Formula & Case & Method & Result \\
\hline
second intermediate in the aqueous cleavage of the Si-O bond of Si-OH at a corner of the cage Si4O6, whose other corners bear H (a cluster model of SiO2) by OH⁻ & 3 further explicit waters, etchant at 1 mol/L, associative path; at this point: adduct & ωB97M-V/SMD//B3LYP-D4 & Si-O WBO (bond to leaving group) 0.23; intrinsic atomic orbital partial charge on the central silicon atom 1.81 e; IAO charge q(O) of the leaving atom -0.72 e \\
the intermediate in the aqueous cleavage of the Si-O bond of Si(CH2CH2CF3)(OH)2-OSiH3 (a cluster model of a low-k film or a silane's monolayer) by H3PO4 & 3 further explicit waters, etchant at 1 mol/L, associative path; at this point: adduct & ωB97M-V/SMD//B3LYP-D4 & Si-O WBO (bond to leaving group) 0.30; intrinsic atomic orbital partial charge on the central silicon atom 1.79 e; IAO charge q(O) of the leaving atom -0.85 e \\
first transition state in the aqueous cleavage of the Si-O bond of Si(CH3)(OH)2-OSiH3 (a cluster model of a low-k organosilicate) by F⁻ & 6 further explicit waters, etchant at 1 mol/L, associative path; at this point: Si-F forms & ωB97M-V/SMD//B3LYP-D4 & Si-O WBO (bond to leaving group) 0.61; intrinsic atomic orbital partial charge on the central silicon atom 1.79 e; IAO charge q(O) of the leaving atom -1.01 e; Si-F Wiberg bond order (forming bond) 0.23 \\
TS2 for cleavage of the Si–O bond of the SiO$_2$ model cluster SiF$_3$-OSiH$_3$ by H$_3$PO$_4$ in water & 4 further explicit waters, etchant at 1 mol/L, associative path; at this point: Si-O forms & ωB97M-V/SMD//B3LYP-D4 & Si-O WBO (bond to leaving group) 0.64; intrinsic atomic orbital partial charge on the central silicon atom 2.00 e; IAO charge q(O) of the leaving atom -1.00 e; Si-O Wiberg bond order (forming bond) 0.06 \\